At the DFT (r2SCAN) level, CaCd4Ge3 (P4/mmm) (no spin) shows a density ρ of 6.36 g/cm^3, a cohesion energy of 2.38 eV/atom and a total DOS at the Fermi energy of 0.245 per eV per atom.
At the hybrid DFT (HSE06) level, CaGa2N2 (R-3m) shows a computed VBM–CBM gap of 2.35 eV.